First-principles data

bare Ru(0001) surface relative to amorphous SiO₂ with 4.1 OH nm⁻², initial uptake of MoCl5 after the inhibitor acetic acid (100 Pa; a full layer wherever it stays), precursor pressure at the surface 10 Pa / transition-state theory on r²SCAN+rVV10 (no better than guessing on published processes) (remark: this method missed its lab check on sticking probabilities; first steps on ideal surfaces, not a film's selectivity; one patch of a glass that a learned potential made; the limits are for a further step that takes 1 s or no time; the slab has a lower form; this approach missed its lab check on selectivity; uptake on Ru(0001) is rough) / lower limit of log10 of the uptake rate on Ru(0001) over that on SiO2 (250 °C) -3.9 / upper limit of log10 of the uptake rate on Ru(0001) over that on SiO2 (250 °C) 17.7